Computed values

According to PET-OMat-S (machine-learned potential), MnFePd3Ni3 in Pmm2 (+1.6% uniaxial strain along [001]) has an energy relative to the unstrained cell of 1.295 meV/atom and a uniaxial stress, positive in tension of 1.994 GPa.